orthorhombic TiNiP (Pnma), (100) slab, Ti-terminated, with Ni beneath
functional: r2SCAN
surface energy per unit area: 2.31 J/m2